First-principles data

4H-silver, -2.4% uniaxial deformation along [11-20] by DFT (PBEsol) -> density of states within about 0.2 eV of the Fermi level 0.272 states/eV per atom, mean Fermi velocity 13.59 10⁵ m/s, uniaxial stress, positive in tension -2.579 GPa
cubic Laves phase TiCr2, under uniaxial strain of +1% in the [111] direction, other dimensions fixed by hybrid DFT (HSE06) -> density of states within about 0.2 eV of the Fermi level 0.332 states/eV per atom, energy relative to the unstrained cell 1.422 meV/atom, uniaxial stress, positive in tension 3.519 GPa
monoclinic VCr2 [C2/m] by DFT (r2SCAN) -> density of states within about 0.2 eV of the Fermi level 0.568 states/eV per atom
orthorhombic Sc2HfPt3 [Immm] by SOGGA11 -> density of states within about 0.2 eV of the Fermi level 0.544 states/eV per atom
tetragonal Hf2Ge [I4/mcm], (001)-plane biaxial strain: -3% by HISS -> density of states within about 0.2 eV of the Fermi level 0.301 states/eV per atom, energy relative to the unstrained cell 31.82 meV/atom, mean in-plane stress, positive in tension -9.468 GPa
trigonal SnPtS2Te2 [P3m1], +2% biaxial (0001) strain at constant perpendicular cell length by mBEEF -> density of states within about 0.2 eV of the Fermi level 0.247 states/eV per atom
RbFeSe2 [I-4m2] by DFT (PBEsol) (remark: not the ground state) -> density of states within about 0.2 eV of the Fermi level 0.907 states/eV per atom, mean Fermi velocity 2.974 10⁵ m/s, spin polarisation near the Fermi level -14.54 %, shear modulus (Hill average) 19.99 GPa, Young's modulus (Hill average) 49.24 GPa, elastic constant C11 59.47 GPa
In2Ga2N3Sb [R3m] by r2SCAN+SOC -> density of states within about 0.2 eV of the Fermi level 0.112 states/eV per atom
trigonal W2TaSi2C5 [P3m1] by rSCAN -> density of states within about 0.2 eV of the Fermi level 0.280 states/eV per atom
orthorhombic WRh [Pmma] by r2SCAN+SOC -> density of states within about 0.2 eV of the Fermi level 0.697 states/eV per atom, mean Fermi velocity 5.177 10⁵ m/s
cubic La3CaAu [Pm-3m] by hybrid DFT (HSE06) -> density of states within about 0.2 eV of the Fermi level 2.249 states/eV per atom
MgSnTe2 [R-3m] by mBEEF -> density of states within about 0.2 eV of the Fermi level 0.034 states/eV per atom
Sc2N [P-3m1], on the lattice of Sc2O by DFT-LDA -> density of states within about 0.2 eV of the Fermi level 0.972 states/eV per atom, mean Fermi velocity 2.387 10⁵ m/s
tetragonal HfRu2Si2 [I4/mmm] by DFT (r2SCAN) -> density of states within about 0.2 eV of the Fermi level 0.303 states/eV per atom
monoclinic NiAl5 [C2/m] by DFT-LDA -> density of states within about 0.2 eV of the Fermi level 0.384 states/eV per atom
orthorhombic ZrBiSe [Immm] by DFT-LDA -> density of states within about 0.2 eV of the Fermi level 0.209 states/eV per atom